Calculated properties

formula & system & theory & remark & result \\
\hline
bare W(110) slab & reaction C6H9* + H2O → hexyne + OH* at a full inhibitor layer of 3-hexyne (bound by hexyne → C6H9* + ½ H2; 3.4 per nm²), surface cell area 1.48 nm² & optB88-vdW//r2SCAN+rVV10 & r2SCAN+rVV10 missed its lab check on layers' densities and losses & transition-state energy relative to the adsorbed state 0.17 eV; transition-state energy relative to the separated reactants -0.09 eV; reaction energy before product desorption, relative to the separated reactants -1.09 eV; E(separated products) − E(separated reactants) 1.95 eV; desorption energy E$_{des}$ of the gas-phase product 3.05 eV \\
bare Cu(111) slab & reaction C2H3O2* + H2 → AcOH + H* at a full inhibitor layer of acetic acid (bound by AcOH → C2H3O2* + ½ H2; 6.7 per nm²), surface cell area 1.48 nm² & optB88-vdW//r2SCAN+rVV10 & r2SCAN+rVV10 missed its lab check on layers' densities and losses; a higher saddle may lie on the way; other bonds change too & transition-state energy relative to the adsorbed state 0.82 eV; transition-state energy relative to the separated reactants 0.78 eV \\
amorphous MoO$_{3}$ with 4.1 × 10¹⁴ OH/cm² (model of Mo native oxide) & reaction O-H* + Ru(chd)(CO)3 → O-Ru(CO)3(chd·H)* (Ru(chd)(CO)3 = tricarbonyl(1,3-cyclohexadiene)ruthenium), surface cell area 1.46 nm² & r2SCAN+rVV10 & this method missed its lab check on barriers; an electron probably moves on adsorption; one patch of a glass that a learned potential made & transition-state energy relative to the adsorbed state 0.94 eV \\
amorphous SiO$_{2}$ surface bearing 4.1 OH per square nanometre & etch step (*O)SiF3 + HCl(g) → *OH + SiClF3(g) (HCl breaking the last Si-O back bond; once the site has reacted with 2 HF), bonded neighbors of one Si in the initial state: F (1.57 Å), F (1.57 Å), F (1.57 Å), O (1.59 Å), lateral cell area 1.45 nm² & HSE06-D3(BJ)//r2SCAN+rVV10 & r2SCAN+rVV10 missed its lab check on barriers; one patch of a glass that a learned potential made; one site of one small amorphous model; the surface is metastable, as it has a lower form & intrinsic barrier from the adsorbed state 1.55 eV; transition-state energy relative to the separated reactants 0.96 eV; activation energy of the reverse reaction, measured from the adsorbed products 0.66 eV \\
Ru (0001) surface, no adsorbates & etch step SF6(g) → 3 F (each on 1 Ru) + SF3 (near the surface, with no covalent bond to it), where the SF3 is held as a cation (SF6 breaking its S-F bond), 1.01 nm² supercell & r2SCAN+rVV10 & not checked against measurements & intrinsic barrier from the adsorbed state 0.22 eV; transition-state energy relative to the separated reactants -0.09 eV; E$_{b}$,rev 2.64 eV; overall activation barrier (maximum energy increase from any state to a subsequent one) 0.22 eV \\
otherwise hydrogen-terminated Si(110) surface & reaction BH2* + H* → BH* + H2(g) (elimination from an adsorbed fragment; the group's H leaves with the other site's H, and its B atom bonds to that site) at two bonded surface atoms (Si-BH2 and Si-H), cell area 1.25 nm² & HSE06-D3(BJ)//r2SCAN+rVV10 with a ωB97M-V cluster correction & not checked against measurements; an unconfirmed saddle & energy barrier 2.21 eV; reverse barrier height measured from the adsorbed product state 0.10 eV \\
(100)-(2×1) Si$_{0.5}$Ge$_{0.5}$ with one H on each dimer atom & etch step (*Ge)2GeF2 + HF(g) → (*Ge)GeF3 + *GeH (HF breaking the Ge-Ge back bond; once the site has reacted with 1 HF), 1.22 nm² supercell & ωB97M-V//r2SCAN+rVV10 with a CCSD(T) cluster correction & r2SCAN+rVV10 missed its lab check on barriers; one random arrangement of the alloy & intrinsic barrier from the adsorbed state 2.26 eV; transition-state energy relative to the separated reactants 1.84 eV; E$_{b}$,rev 1.89 eV \\
bare TiN(100) & reaction [C4H9O3P]H* + Mo(NtBu)2(NMe2)2 → [C4H9O3P]Mo(NtBu)2(NMe2)* + HNMe2 (Mo(NtBu)2(NMe2)2 = bis(tert-butylimido)bis(dimethylamido)molybdenum) at a full inhibitor layer of butylphosphonic acid (bound by BuPO3H2 → PC4H10O3* + ½ H2; 5.6 per nm²), 1.78 nm² cell & rev-vdW-DF2//r2SCAN+rVV10 & not checked against measurements; from a constrained structure, not a true saddle; its electronic state is in doubt & transition-state energy relative to the adsorbed state 9.59 eV \\
amorphous Al2O3 with 7.2 OH per nm² & reaction C5H15N2OSi* + H* → C5H16N2OSi at a full inhibitor layer of tris(dimethylamino)(methyl)silane (bound by SiMe(NMe2)3 + H* → SiC5H15N2* + C2H7N; 1.8 per nm²), 1.11 nm² cell & rev-vdW-DF2//r2SCAN+rVV10 & r2SCAN+rVV10 missed its lab check on layers' densities and losses; one patch of a glass that a learned potential made; the slab has a lower form & activation energy barrier 0.67 eV; ΔE$_{r}$ (products adsorbed on the surface) 0.57 eV; reaction energy ΔE, products fully separated 1.65 eV; desorption energy E$_{des}$ of the gas-phase product 1.08 eV \\
amorphous Si$_{3}$N$_{4}$ film surface with NH$_{2}$ and NH site densities of 4.3 and 4.3 nm⁻², respectively & reaction N-H* + TiBr4 → N-TiBr3* + HBr, surface cell area 1.16 nm² & rev-vdW-DF2//r2SCAN+rVV10 & r2SCAN+rVV10 missed its lab check on barriers; includes a surface proton's move; its edge-sharing tetrahedra may be unusually reactive; one patch of a glass that a learned potential made; the saddle may be that of another motion; the slab has a lower form & transition-state energy relative to the adsorbed state 1.12 eV \\
amorphous HfO$_{2}$ surface bearing 6.7 OH per square nanometre & etch step HBr(g) → Br (held as an anion, near the surface but with no covalent bond to it) + H (on 1 O) (HBr splitting its H-Br bond, starting over Hf and O), 1.19 nm² supercell & r2SCAN+rVV10 & not checked against measurements; no saddle was found; one patch of a glass that a learned potential made; the barrier from the intact adsorbed state is unknown & ΔE‡ relative to the initial state 0.00 eV \\
AlN(10-10) with NH$_{2}$ and H coadsorbed on all surface Al and N sites, respectively (one per site) & reaction N-AlMeCl* + NH2 → N-AlCl(CH2)* + NH3 (hydrogen abstraction by a radical; following N-H* + AlMe2Cl → N-AlMeCl* + CH4; the grafted Al is bonded to one N and one NH2 of the surface), cell area 0.93 nm² & rev-vdW-DF2//r2SCAN+rVV10 & not checked against measurements & barrier height ΔE‡ referenced to the adsorbed reactant state 0.04 eV; transition-state energy relative to the separated reactants -0.21 eV; reverse barrier height measured from the adsorbed product state 0.56 eV; overall ΔE‡ including the desorption step (greatest rise from any state to any that follows it) 0.25 eV \\
bare Mo(110) & reaction MoO2Cl2 → MoO2Cl2* (between the inhibitors) at a full inhibitor layer of ethanethiol (bound by EtSH → C2H5S* + ½ H2; 5.9 per nm²), less one molecule per cell,, 1.54 nm² cell & optB88-vdW//r2SCAN+rVV10 & not checked against measurements; the adsorbed precursor is ionized, so this holds only at about one per cell; the top may be a constrained point on the way into the layer & transition-state energy relative to the adsorbed state -0.06 eV \\
a-Si$_{2}$N$_{2}$O (NH$_{2}$: 1.7 nm⁻², OH: 3.4 nm⁻², NH: 3.4 nm⁻²) & reaction O-H* + Si2H6 → O-SiH3* + SiH4, surface cell area 1.18 nm² & ωB97M-V//r2SCAN+rVV10 & r2SCAN+rVV10 missed its lab check on barriers; its edge-sharing tetrahedra may be unusually reactive; one patch of a glass that a learned potential made; the slab has a lower form & transition-state energy relative to the adsorbed state 1.79 eV; transition-state energy relative to the separated reactants 1.24 eV \\
otherwise clean Si(001)-2×1 with one Sb atom in the nearest like top site not bonded to the site & reaction H* + H* → H2(g) (recombinative desorption) at neighbouring atoms of two dimers in one row (Si-H and Si-H), 2.36 nm² supercell & RPBE//r2SCAN+rVV10 & r2SCAN+rVV10 missed its lab check on barriers; a bare dimer is flat rather than buckled in some state & reaction barrier 2.08 eV; reverse reaction barrier relative to the adsorbed product state 0.14 eV \\
hydroxylated hexagonal La$_{2}$O$_{3}$(0001) surface with 10.0 OH/nm² & reaction O-H* + HfCl4 → O-HfCl3* + HCl (first ligand exchange), 1.20 nm² supercell & HSE06-D3(BJ)//r2SCAN+rVV10 & r2SCAN+rVV10 missed its lab check on barriers; a higher saddle may lie on the way; a lower path may exist; other bonds change too; the saddle may be that of another motion & forward reaction barrier from the adsorbed state 2.04 eV; transition-state energy relative to the separated reactants -2.23 eV; reverse activation energy from an intermediate 2.03 eV \\